diamond cubic Si [Fd-3m], Au on Si's site next to interstitial F, charge +1, spin 1/2, about Cs symmetry, nucleus: F with 1 Si at 1.62 Å, part of the defect, 3.19 Å from the atom with the most spin by DFT-HSE06 => site spin magnetisation (Voronoi-cell integration) 0.014 electrons, site-projected net spin of p character (PAW sphere) 0.003 electrons